Ru(0001)-(2×2) with 0.25 ML of O in hcp sites, surface Ru atom (bonded to 9 Ru, and to F of the adsorbate; 1.2 Å below the adsorbate-free surface's top heavy atom; one of 2 alike) beside reacted XeF2 (split into Xe (on Ru) and 2 × F (on Ru)), surface coverage 0.99 nm⁻²
functional: PBEsol ΔSCF on r²SCAN+rVV10 geometries
remark: its lab check passed, but had no case like this; other products may be lower
Ru 3d5/2 binding energy (referenced to the Fermi level, calibrated to one measured line): 280.08 eV
ruthenium 3d5/2 core-electron binding energy shift (ΔCEBE) from the same level in the substrate: 0.09 eV